Formula & Symmetry & Functional & Spectral width of the indefinite-permittivity range [eV] & Average interband dielectric loss factor ε″ over the 800–2500 nm band \\
\hline
DyNi4Si & Cmmm, orthorhombic & DFT-r2SCAN & 0.00 & 48 \\
Ni2RhTe4 & P-1 & DFT-r2SCAN & 0.00 & 31 \\
Sr2Al3Si & R-3m, rhombohedral & DFT-r2SCAN & 0.00 & 38 \\
Ca2MgAu2 & P4/mbm & DFT-r2SCAN & 0.00 & 30 \\
Mg6In5Sb & P2/m, monoclinic & DFT-r2SCAN & 0.00 & 50 \\
CaPtIn & Pnma, orthorhombic & DFT-r2SCAN & 0.00 & 32 \\
Zn2In2Sn & P2/m, monoclinic & DFT-r2SCAN & 0.00 & 63 \\
Ba2Au5Zn5 & Pmmm, orthorhombic & DFT-r2SCAN & 0.00 & 41 \\
La3PtN & Pnma & DFT-r2SCAN & 0.00 & 30 \\
HfTa4Mo5 & P4/mmm & DFT-r2SCAN & 0.00 & 33 \\
CaPdAl & Pnma & DFT-r2SCAN & 0.00 & 38 \\
SrV2SbO8 & C2/m, monoclinic & r2SCAN+U & 0.49 & 2.7 \\
ScFe2Ga & Pmma & DFT-r2SCAN & 0.00 & 37 \\
Hf6GeSb2 & P-62m, hexagonal & DFT-r2SCAN & 0.00 & 33 \\
Pd8Si2Se & C2/m, monoclinic & DFT-r2SCAN & 0.00 & 36 \\
LaPdBi2 & I4/mmm & r2SCAN+rVV10 & 0.00 & 34 \\
Ag5Zn2Al4 & C2/m, monoclinic & DFT-r2SCAN & 0.00 & 47 \\
ErPdPb & P-62m, hexagonal & DFT-r2SCAN & 0.13 & 30 \\
Hf3CN2 & P-3m1, trigonal & DFT-r2SCAN & 0.00 & 3.4 \\
Co2NiCu & P4mm, tetragonal & DFT-r2SCAN & 0.00 & 45 \\
ordered Sr0.8Ca0.2Au & P4/mmm, tetragonal & DFT-r2SCAN & 0.00 & 5.2 \\
La4GaSeS2 & P2/m, monoclinic & r2SCAN+rVV10 & 0.00 & 21 \\
AgNiTe4 & P2/m, monoclinic & r2SCAN+rVV10 & 0.00 & 54 \\
Ca2Pd4AuGa3 & P-4m2, tetragonal & DFT-r2SCAN & 0.00 & 42 \\